First-principles data

Within r2SCAN with independent particles and HSE06's gap, karrooite (MgTi2O5) is found to have an electronic permittivity by independent particles of 4.37, a Abbe number of 24.7, a spread of the onset of absorption between polarisations of 0.40 eV and an absorption coefficient at 589 nm of 0.00 per μm.

Within r2SCAN+rVV10 with independent particles and HSE06's gap, RaTeI (Pnma) is found to have an electronic permittivity by independent particles of 7.53, a spread of the onset of absorption between polarisations of 1.26 eV, a limiting solar efficiency of a film 500 nm thick of 16.1 % and an absorption coefficient at 589 nm of 25.10 per μm.